O vacancy near the SiO₂/strained-Si₀.₅Ge₀.₅(001) interface, strain set by Si, distance from interface 2 into Si₀.₅Ge₀.₅ = 0.1 Å, 2 bonds to Si / DFT-r2SCAN (remark: one site in one model; shallow levels aren't counted) / stable charge across the gap of Si0.5Ge0.5 0.00 e